{"compound": "ZnSnO₂", "space_group": "Pmmn, #59", "method": "PBEsol+D3", "hole effective mass m_h* harmonically averaged over directions [mₑ]": 0.682}
{"compound": "NaInP", "space_group": "P1̄, #2", "method": "DFT (PBEsol)", "remark": "doubtful: the gap is so narrow that the bands may be inverted", "hole effective mass m_h* harmonically averaged over directions [mₑ]": 0.291}
{"compound": "CaSbAsO₆", "space_group": "P312, #149", "method": "HSE06 hybrid DFT", "remark": "doubtful", "hole effective mass m_h* harmonically averaged over directions [mₑ]": 3.753}
{"compound": "ScAl6GaN8", "space_group": "P3m1", "method": "r2SCAN meta-GGA", "hole effective mass m_h* harmonically averaged over directions [mₑ]": 0.808, "50th-percentile optical transition energy [eV]": 8.726}
{"compound": "Tl₂AuI₃Br₂", "space_group": "P1̄, #2", "method": "DFT-LDA", "remark": "doubtful: the gap is so narrow that the bands may be inverted", "hole effective mass m_h* harmonically averaged over directions [mₑ]": 0.210}
{"compound": "indium sesquioxide", "space_group": "Pbcn, #60", "system": "shear strain of +1.2% between the [001] and [010] directions", "method": "DFT-LDA", "remark": "doubtful", "hole effective mass m_h* harmonically averaged over directions [mₑ]": 2.003}
{"compound": "PbLaPSe", "space_group": "R3m, #160", "method": "LAK", "hole effective mass m_h* harmonically averaged over directions [mₑ]": 0.361}
{"compound": "C6H4Br2S", "space_group": "P21/c", "method": "DFT-LDA", "hole effective mass m_h* harmonically averaged over directions [mₑ]": 2.512}
{"compound": "GaAl₃P₃Sb", "space_group": "R3m, #160", "method": "r2SCAN meta-GGA", "hole effective mass m_h* harmonically averaged over directions [mₑ]": 0.276, "G_Hill [GPa]": 46.37, "modulus of elasticity (Hill average) [GPa]": 116.2, "elastic tensor component C11 [GPa]": 147.1, "elastic tensor component C12 [GPa]": 47.02}
{"compound": "MgLa₂GeO₆", "space_group": "R3̄, #148", "system": "-3% equibiaxial strain in (0001), other strain components zero", "method": "DFT (PBEsol)", "remark": "doubtful", "hole effective mass m_h* harmonically averaged over directions [mₑ]": 1.681}
{"compound": "CsLuCdSe₃", "space_group": "Cmcm, #63", "system": "lattice parameters set to CsLuCdTe₃ values", "method": "DFT (PBEsol)", "remark": "doubtful", "hole effective mass m_h* harmonically averaged over directions [mₑ]": 0.617}
{"compound": "thallous oxide", "space_group": "R3̄m, #166", "system": "ε_[112̄0] = +1.5%, uniaxial", "method": "r²SCAN+D3(BJ)", "remark": "doubtful", "hole effective mass m_h* harmonically averaged over directions [mₑ]": 0.264}